Simulation summary

Ba2Ag2AsSb (#187), neutral V_{Ba} defect, pure-element reservoirs, 24-atom supercell; MS-B86bl (remark: doubtful: it includes the strain energy of another functional's geometry); formation energy 3.77 eV
Y8CN3 (R-3m), neutral C vacancy, 48-atom cell, from the pure elements; HSE06 (remark: doubtful: it includes the strain energy of another functional's geometry); formation energy 2.31 eV
Au5Cu (P-62m), neutral Au vacancy (next to 10 Au and 2 Cu), 36-atom cell, Cu-rich; PBEsol; formation energy 0.66 eV
LaAg5 (#216), neutral V_{La} defect, lanthanum-rich, 24 atoms/cell; WC (remark: doubtful: it includes the strain energy of another functional's geometry); formation energy 3.83 eV
Ir5RhAl6 (Cmmm), neutral Rh-on-Ir antisite (site 2 of 3), 36-atom cell, from the pure elements; r2SCAN+SOC (remark: doubtful: it includes the strain energy of another functional's geometry); formation energy -0.32 eV
CaAg2GeSi (#107), neutral Ge_{Si} defect, pure-element reservoirs, 25-atom supercell; PBEsol; formation energy 0.01 eV
BaPtBiO6 (#149), neutral H_{i} defect, pure-element reservoirs, 27-atom supercell; LAK (remark: doubtful: it includes the strain energy of another functional's geometry); formation energy -1.82 eV
L21 ZrAu2In, neutral O_{i} defect, pure-element reservoirs, 32-atom supercell; N12 (remark: doubtful: it includes the strain energy of another functional's geometry); formation energy -0.83 eV
Y3Pd12Bi (#123), neutral Y_{i} defect, pure-element reservoirs, 32-atom supercell; PET-OMat-S (machine-learned potential); formation energy 4.08 eV
RbMnP (#129), neutral H_{i} defect, pure-element reservoirs, 24-atom supercell; r2SCAN (remark: doubtful: it includes the strain energy of another functional's geometry); formation energy -0.16 eV
UAsSb (#129), neutral Sb_{As} defect, pure-element reservoirs, 24-atom supercell; PBEsol; formation energy 1.10 eV
SrMgCu2 (#194), neutral Cu_{Mg} defect, pure-element reservoirs, 32-atom supercell; PET-OMat-S (machine-learned potential); formation energy 0.17 eV
Rb2ThPbS4 (#10), neutral V_{Th} defect, pure-element reservoirs, 32-atom supercell; HSE06 (remark: doubtful: it includes the strain energy of another functional's geometry); formation energy 10.20 eV
Ir2Pt6GeSi7 (#6), neutral V_{Pt} defect (site 3 of 6), pure-element reservoirs, 32-atom supercell; PBEsol; formation energy 1.66 eV
Y3RhGe3 (P-1), neutral Ge-on-Rh antisite, 28-atom cell, from the pure elements; r2SCAN; formation energy 1.65 eV
TaWGe2Si2 (P4/mmm), neutral Ge-on-W antisite, 24-atom cell, from the pure elements; HSE06 (remark: doubtful: it includes the strain energy of another functional's geometry); formation energy 4.57 eV